CrTiC2 [R-3m, rhombohedral]
functional: PBE
remark: doubtful
E_form: -0.4 eV atom⁻¹

Nb2CO [R-3m, rhombohedral]
functional: MACE-MPA-0 (machine-learned potential)
E_form: -1.2 eV atom⁻¹